Simulation summary

Calculations on Rh4Cu3CaO12 (Im-3, no. 204) with r2SCAN yield an E_form of -1.1 eV/atom.

Calculations on W7Ba16PoO40 (Cm, no. 8) with HSE06 yield an E_form of -2.6 eV/atom.

With r2SCAN+rVV10, we obtain for In8As7PS32 (P-4, no. 81) an E_form of -0.3 eV/atom.

Calculations on AlW (P4/nmm, no. 129) with r2SCAN yield an E_form of -0.1 eV/atom.

With r2SCAN, we obtain for EuGa14SiAs16 (I-42m) an E_form of -0.4 eV/atom.

Calculations on TmAgGe (P-62m) with r2SCAN yield an E_form of -0.7 eV/atom.

With r2SCAN, we obtain for Zn5TeS4 (I-4) an E_form of -0.9 eV/atom.

With HSE06, we obtain for InZn2AgSe4 (I-42m, no. 121) an E_form of -0.7 eV/atom.

With r2SCAN+rVV10, we obtain for Sn4InMg2Cu9Te16 (P-4, no. 81) an E_form of -0.3 eV/atom.

Calculations on MgCs2SiS4 (C2, no. 5) with HSE06 yield an E_form of -1.3 eV/atom.

Calculations on PbZr16C8Te7 (P-6m2, no. 187) with r2SCAN yield an E_form of -1.0 eV/atom.

Calculations on Na2PSe2S (C2/m) with r2SCAN+rVV10 yield an E_form of -0.9 eV/atom.

Calculations on VBO4 (P3_121, no. 152) with r2SCAN+U yield an E_form of -2.4 eV/atom.

With r2SCAN, we obtain for MoTaSi2N5 (P-6m2, no. 187) an E_form of -1.1 eV/atom.

Calculations on Al3OsLu2 (R-3m, no. 166) with r2SCAN yield an E_form of -0.6 eV/atom.

Calculations on KTa7Mo2C9 (P4/mmm) with r2SCAN yield an E_form of -0.4 eV/atom.

With PBEsol, we obtain for Mo41C38 (Imm2, no. 44) an E_form of -0.2 eV/atom.

Calculations on Co2GaB2 (Immm) with r2SCAN yield an E_form of -0.2 eV/atom.

Calculations on zircon-type AmSiO4 with r2SCAN yield an E_form of -3.0 eV/atom.

Calculations on AlZn2MgLiSe5 (P3m1, no. 156) with r2SCAN yield an E_form of -1.0 eV/atom.

Calculations on ordered W0.25Mo0.75N (P6_3mc, no. 186) (spin-unpolarized) with r2SCAN yield an E_form of -0.5 eV/atom.

With r2SCAN+rVV10, we obtain for YTbSb2 (R-3m, no. 166) an E_form of -1.4 eV/atom.

Calculations on Be4SrO5 (C2, no. 5) with r2SCAN yield an E_form of -3.0 eV/atom.

Calculations on ordered OsTe1.5Se0.5 (P2_1, no. 4) with r2SCAN+rVV10 yield an E_form of -0.1 eV/atom.